First-principles data

[r2SCAN] tetragonal Nb₃B₂ (niobium boride) in P4/mbm, dilute O_{B} defect (remark: with a chemical potential of -1.78 eV for the replaced atom): heat of solution ΔH_sol from the pure element = -1.95 eV
[r²SCAN with HSE06 band edges] monoclinic Cd₃(AsO₄)₂ (cadmium arsenate) in P2₁/c, F_{O} defect, site 4e at 0.12 0.56 0.11, in the growth that favours it most: E_f(q = +1, EF = E_VBM) = -1.71 eV, E_f(q = -1, EF = E_VBM) = 4.11 eV
[r²SCAN on a learned potential's paths] α-B in R-3m, B migration by the vacancy mechanism, path: the easiest that leads in all three directions: migration energy for three-dimensional diffusion = 2.76 eV
[RPA+ on HSE06's orbitals] wurtzite aluminum nitride, V_{N}-mediated O_{N} diffusion, charge state +2 (remark: The guest and the vacancy have formal charges of one sign, so they may repel, and be kept together only by the definition; this method missed its lab check): activation energy for migration in the (0 0 1) plane = 4.60 eV
[r2SCAN] tetragonal Zn₂SnSiP₄(110) slab in I-4, P-terminated, with ZnSi beneath, from the bulk band edges: ionization potential (IP) = 5.66 eV
[r²SCAN+rVV10 with HSE06 band edges] 3R-gallium selenide, N_{Se} defect, site 3a at 0 0 0.29, in the growth that favours it most: E_f(q = 0, EF = E_VBM) = 2.31 eV, E_f(q = -1, EF = E_VBM) = 2.39 eV
[r²SCAN+rVV10 with HSE06 band edges] wurtzite aluminum antimonide, Mn_{Al} defect (remark: further charges may be stable): N_unpaired (q = 0) = 4, N_unpaired (q = -1) = 5
[HSE06] monoclinic Ca₂Sb₂O₂Se₃(110) slab in C2/m, Se-terminated, with SbO beneath, from the bulk band edges: EA = 3.74 eV
[r²SCAN with HSE06 band edges] tetragonal LaCuOS (lanthanum copper oxysulfide) in P4/nmm, F_{S} defect: E_ZPL (electron capture, initial charge 0) = 1.74 eV, reorganisation energy λ for electron capture by a centre of charge 0 = 1.02 eV, mean phonon energy ħω for electron capture at q = 0 = 16 meV, lower-bound Huang-Rhys factor for capture of an electron by the defect with charge 0 = 62.4, classical barrier for electron capture by multiphonon emission at a center of charge 0 = 0.13 eV, emission peak energy for radiative electron capture in charge state 0 = 0.72 eV
[r²SCAN+rVV10] monoclinic C₁₀H₈CoN₂S₂(11-1) slab in C2/c, terminated by H (out of CoH), with C, N, H (out of CH), C, half a plane of C, H, C (out of CH), C, C₄H₄S₂, CN, H, Co (out of CoH) and CoH beneath: energy of occupied surface states above the valence band maximum = 0.33 eV, offset of the empty surface band minimum below the bulk CBM = 0.59 eV, half the trace of the surface stress tensor (tensile positive) = 0.1 N/m
[r2SCAN] tetragonal BaRuZn₂Ga intermetallic in P4/mmm, (001) facet, terminated by half a plane of BaGa, with RuZn₂ beneath: surface energy = 1.20 J m-2
[HSE06] Gd₀.₃₇₅Ca₀.₆₂₅TiO₃ in Pnma, random solid solution: calculated bandgap = 0.78 eV
[r2SCAN] TmNi2B2C in I4/mmm, (001) surface, ending in B over 2 Ni: work function Φ = 5.60 eV
[r²SCAN with HSE06 band edges] MoO3 in Pna21, Sb on Mo's site: N_unpaired (q = +2) = 1, N_unpaired (q = +1) = 0.00, N_unpaired (q = -1) = 0.00
[HSE06] zircon-type hafnium silicate, V_{Si}-P_{Si} associate (remark: P_Si–v_Si(-5) has rearranged away from the named sites; P_Si–v_Si(-5) may not be converged; P_Si–v_Si can rearrange into a lower defect; shallow levels aren't counted): min. stable charge state = -5 e
[r²SCAN+rVV10] rhombohedral SrNi intermetallic in R-3m: V/N = 28.1 A^3/atom
[r²SCAN with HSE06 band edges] tetragonal PbTiO3 in P4mm, interstitial Ru (remark: further charges may be stable): E(0/+) - E_VBM = 1.56 eV, E_CBM - E(0/+) = 1.50 eV
[r²SCAN with HSE06 band edges] monoclinic ZnAu₂F₈ (zinc gold fluoride) in P2₁/c, Li_{Zn} defect (remark: further charges may be stable): E(-/0) - E_VBM = 1.49 eV, E_CBM - E(-/0) = 2.43 eV
[r²SCAN+rVV10 with HSE06 band edges] CuSbS3 in R-3, Sb on Cu's site, in the growth that favours it most (remark: further charges may be stable): E_f(q = +2, EF = E_VBM) = -0.54 eV, E_f(q = +1, EF = E_VBM) = 0.29 eV, E_f(q = 0, EF = E_VBM) = 1.15 eV
[r²SCAN+rVV10 with HSE06 band edges] 2H-MoS2 in P63/mmc, interstitial Ru, in the growth that favours it most (remark: further charges may be stable): E_f(q = +2, EF = E_VBM) = 2.02 eV, E_f(q = +1, EF = E_VBM) = 2.47 eV, E_f(q = 0, EF = E_VBM) = 2.81 eV, E_f(q = -1, EF = E_VBM) = 3.62 eV, E_f(q = -2, EF = E_VBM) = 4.82 eV
[r2SCAN] orthorhombic VS (vanadium monosulfide) in Cmcm, Vac_{V}⁰ defect, V-rich: formation energy = 1.75 eV
[r2SCAN] Sr₀.₅Ca₀.₅WO₄ in I4₁/a, random solid solution: V/N = 13.8 A^3/atom
[r2SCAN] tetragonal Nb₅Ge₃ (niobium germanide) in I4/mcm, (112) facet, Ge-terminated, with 2 Nb beneath: work function Φ = 4.28 eV
[r2SCAN] tetragonal Ho₂SbO₂(001) slab in I4/mmm, terminated by half a plane of Sb, with Ho beneath: shift of the outer Sb atoms toward the vacuum, relative to the slab midplane = -0.15 Å
[r²SCAN with HSE06 band edges] orthorhombic MgCrO₄ (magnesium chromate) in Cmcm, V_{Mg} defect: N_unpaired (q = +2) = 0.00, N_unpaired (q = +1) = 1, N_unpaired (q = -1) = 1, N_unpaired (q = -2) = 0.00
[r²SCAN with HSE06 band edges] tetragonal copper(I) sulfide, Br_{S} defect, in the growth that favours it most: formation energy for EF in the middle of the band gap = 1.50 eV
[r2SCAN] tetragonal Ti₅AlSb₂ (titanium aluminum antimonide) in I4/mcm, (110) facet, terminated by 2 Ti, with Sb beneath and, on the other side, Ti₂Sb₂-terminated, with 2 Ti beneath: mean E_surf = 1.70 J m-2, half the trace of the mean surface stress tensor (tensile positive) = 2.0 N/m
[HSE06] MgO in Fm-3m, vacancy of Mg next to a vacancy of O: pair binding energy for Fermi level at the valence band maximum (positive means attraction) = 0.88 eV, pair binding energy for Fermi level in the middle of the gap (positive means attraction) = 1.89 eV, pair binding energy for Fermi level at the conduction band minimum (positive means attraction) = 0.12 eV, pair binding energy for neutral pair from neutral constituents (positive means attraction) = 7.13 eV
[r²SCAN with HSE06 band edges] monoclinic barium orthotitanate, V_{Ti} defect (remark: further charges may be stable): E(2-/0) - E_VBM = 2.41 eV, E_CBM - E(2-/0) = 3.32 eV, E(3-/2-) - E_VBM = 2.92 eV, E_CBM - E(3-/2-) = 2.81 eV, E(4-/3-) - E_VBM = 3.02 eV, E_CBM - E(4-/3-) = 2.71 eV
[r²SCAN with HSE06 band edges] YOF in Pnma, N on O's site: PL FWHM (300 K, electron capture, initial charge 0) = 0.71 eV
[r2SCAN] tetragonal Ti₄VRh₃ intermetallic in I4/mmm, (101) facet, terminated by half a plane of Rh, with Ti, Rh, Ti and Rh beneath: work function Φ = 4.12 eV
[r²SCAN+U] orthorhombic Co₂FeO₄ (iron cobaltite) in Imma, (011) facet, terminated by half a plane of Fe, with Co beneath: calculated Eg,surf = 0.71 eV